Simulation summary

| Crystal | Case | Method | Remark | Result |
|---|---|---|---|---|
| amorphous oxide of In and Zn in the atomic ratio 1:3 | O atom (bonded to 1 In and 2 Zn; 3.11 Å from the defect) at an O vacancy (charge +2; the missing O was bonded to 1 In and 3 Zn; nearest metals Zn at 2.0 Å, Zn at 2.3 Å, In at 2.6 Å, Zn at 2.7 Å and Zn at 3.3 Å) | r2SCAN meta-GGA | not checked against measurements; a learned potential made the glass; without the cell's charged background, about 0.2 eV higher per unit of positive charge; with the core hole its sign may differ | O 1s BE shift (initial state only) vs. mean O BE of the defect-free film -0.28 eV; O 1s binding energy shift in the initial-state approximation, relative to the same atom without the defect 0.22 eV |
| V_O in TaN(001)/a-Al2O3/TaN(001) with 4.8 additional O/nm² | 2.0 Å from the electrode's outer plane at interface 1, at a site bonded to 2 Al + 1 Ta, 8.0×10¹³ per cm² | DFT (PBEsol) | one site in one model; includes another atom's leaving its site | defect-induced gain in Bader electrons of the electrode 0.81 |
| amorphous oxide of Ga and Zn in the atomic ratio 1:2 | O atom (bonded to 1 Ga and 2 Zn; 2.99 Å from the defect) at an O vacancy holding one H (charge -1; as H on metal; the missing O was bonded to 1 Ga and 3 Zn; nearest metals Zn at 1.5 Å, Zn at 1.6 Å, Zn at 1.8 Å, Zn at 2.0 Å and Zn at 3.3 Å) | HSE06 on r²SCAN geometries | such values missed their lab check; a learned potential made the glass; metals trap two of the electrons, and in HSE06 such forms are almost never as stable as charge +1; the sign means little, as η is near 1 | ¹⁷O quadrupolar coupling constant C_Q -4.07 MHz |
| H-passivated Si0.75Ge0.25(001)-2×1, except at the reaction site, pseudomorphic to Si with −1.0% in-plane strain | reaction SiH2Cl2(g) → SiH2Cl* + Cl* (dissociative adsorption) at the two atoms of one dimer (bare Ge and bare Ge), 2.36 nm² cell | transition-state theory on HSE06-D3(BJ)//r²SCAN+rVV10 with a ωB97M-V cluster correction | r2SCAN+rVV10 missed its lab check on barriers; one random arrangement of the alloy | lg(k/s⁻¹), adsorbed state → TS, at 800 °C 9.7; lg(k/s⁻¹), adsorbed state → TS, at 1000 °C 10.0 |
| the reaction cyclo[C(CH2CH3)(SiI3)CHCHCHCH]* → cyclo[C(CH2CH3)(SiI2)CHCHCHCH]* + I* on Ni/Si-terminated NiSi(111) | - | rev-vdW-DF2 | not checked against measurements | reaction energy with each species adsorbed separately -1.84 eV |
| CHOH* dissociation to COH* + H* on the (110) face of the γ phase of TiAl, Al-terminated | - | rev-vdW-DF2 | - | r(C···H) of the scissile bond in the transition structure 1.54 Å; ν‡ (magnitude of the imaginary frequency, fixed slab) 935 cm-1; net QTAIM charge on the adsorbate in the transition state -2.12 e; ZPE correction to the forward barrier -0.12 eV |
| vitreous HfO2 | one He atom, at one cell's bottleneck, in a ring of 4 Hf and 4 O atoms, centred 1.2 Å from the nearest atom of the undisturbed glass, closest contact He to Hf 2.06 Å | rev-vdW-DF2 on r²SCAN+rVV10 geometries | not checked against measurements; a learned potential made the glass; bonds of the glass change | activation energy for permeation, from the gas phase to the top of the easiest path through the glass 2.14 eV; diffusion energy barrier ΔE_diff (top of the easiest pathway through the glass, with the lowest-energy site as zero) 1.90 eV |
| Si(100)-(2×1), with one OH and one H on each dimer, and every OH on the same side of the row | N atom (in C5H9N2, which has no bond to the surface; bonded to 3 C; one of 2 alike) of reacted 1,3-dimethylimidazol-2-ylidene (turned into C5H9N2 (with H from the slab, with no bond to the surface)), coverage 0.85 per nm² | r²SCAN ΔSCF on r²SCAN+rVV10 geometries | other products may be lower; less sure, as electrons probably drifted into a level that the hole pulls down | BE(N 1s) relative to E_vac of the surface prior to adsorption (single-line experimental calibration) 406.82 eV |
| the gas-phase reaction SiCl(CH3)3 + SiH(OSiH3)3 → SiH(CH3)3 + SiCl(OSiH3)3 | second reactant: a molecular model of a hydride; surface modeled: silica | PW6B95-D3(BJ)//ωB97X-D3(BJ) | not checked against measurements | enthalpy of reaction at 298 K 12.0 kJ/mol |
| CsCl-type MgHg | r2SCAN structure | HSE06 + Boltzmann transport with a constant mean free path | not checked against measurements | [ρ(B) − ρ(0)]/ρ(0) (orbital, B ⊥ J, mean of three axes, Bλ = 100 T nm) 1.5 %; [ρ(B) − ρ(0)]/ρ(0) (orbital, B ⊥ J, mean of three axes, Bλ = 1000 T nm) 35 %; longitudinal orbital MR ratio [ρ(B) − ρ(0)]/ρ(0) at Bℓ = 100 T nm, three-axis mean 0.83 %; longitudinal orbital MR ratio [ρ(B) − ρ(0)]/ρ(0) at Bℓ = 1000 T nm, three-axis mean 21 % |
| splitting of a free BH2(NH2) molecule into neutral BH(NH2) and H fragments | - | B2GP-PLYP-D3(BJ)//ωB97X-D3(BJ) | not checked against measurements | BDE(0 K) 4.45 eV |
| anatase cell of 8 TiO2 units with 1 Y and 1 V occupying Ti positions | lowest arrangement found, stress-free | DFT (PBEsol) | the same calculation in r2SCAN+rVV10 missed its lab check; functionals give different forms of the rutile cell; these methods wrongly put other TiO2 phases below rutile | ΔE_tot w.r.t. the rutile-type phase -59.6 meV per formula unit |
| Ti(CH3CH(CH3)O)(CH3C(CH3)O) adsorbed on N/Ti-terminated TiN(100) | - | optB88-vdW//rev-vdW-DF2 | the same calculation in rev-vdW-DF2 missed its lab check | reaction energy to form it from solid titanium and gaseous CH4, H2O and H2 1.16 eV |
| cation-anion co-doped HfO2 (Nb on 6.25% of metal sites, N on 3.12% of anion sites) in the antipolar orthorhombic Pbca phase | stress-free, one quasi-random Hf30Nb2O62N2 cell | r²SCAN+rVV10 | - | V per cation 32.78 Å3 |
| splitting of a free WClBr2 molecule into neutral WClBr and Br fragments | - | B2GP-PLYP-D3(BJ)//ωB97X-D3(BJ) | not checked against measurements; a ground state's spin is unsure | BDE(0 K) 3.92 eV |
| wurtzite AlN | complex of a vacancy on the Al sublattice and a vacancy on the N sublattice, in its lowest form at each charge | r2SCAN meta-GGA | not checked against measurements | P_min (q = -2, E_F at VBM), lowest principal value of the elastic dipole tensor P_ij (P > 0 for expansion) -12.9 eV; intermediate principal component of the defect elastic dipole in charge state -2, Fermi energy at the valence-band maximum, positive for a defect that expands the host 9.1 eV; largest elastic dipole eigenvalue at charge -2, Fermi energy at the valence-band maximum (positive if the lattice expands) 12.2 eV |